According to PET-OMat-S (machine-learned potential), N8 Sc7 Y1 (space group C2/m) has a lowest optical phonon at the zone centre (negative if imaginary) of 135.9 cm⁻¹.

At the PET-OMat-S (machine-learned potential) level, S4 Sn1 Ti1 (space group P-4m2) shows a lowest optical phonon at the zone centre (negative if imaginary) of 53.03 cm⁻¹.

At the DFT (PBE) level, Na1 O3 Ta1 (space group Amm2) shows a lowest optical phonon at the zone centre (negative if imaginary) of 26.07 cm⁻¹, a mean electronic relative permittivity of 5.086 and a long-wavelength refractive index (mean over directions) of 2.255.

According to PET-OMat-S (machine-learned potential), Co4 Hf1 Nb1 Si4 (space group Cmmm) has a lowest optical phonon at the zone centre (negative if imaginary) of 91.50 cm⁻¹.